- an O vacancy near the interface of GeO2 on Ge(110), 5.2 Å into the amorphous GeO2 from interface 1, at a site bonded to 2 Ge: hybrid DFT (HSE06) (remark: one site in one model; one charge is only metastable; this method missed its lab check) Fermi level above the amorphous GeO2 VBM at which charge states +2 and 0 have equal formation energy 2.30 eV, trap level (+2/0) below EC of a-GeO2 2.88 eV, +1/0 trap level above the germanium valence band edge -1.66 eV, thermodynamic transition level (+1/0), energy below the conduction band minimum of Ge 2.32 eV, Fermi level above the amorphous GeO2 VBM at which charge states +1 and 0 have equal formation energy 1.63 eV, trap level (+1/0) below EC of a-GeO2 3.56 eV